Calculated properties

Formula  Symmetry  Theory  Volume [Å³ per atom]
AlNdH6  R-3m, no. 166  DFT (r2SCAN)  8.9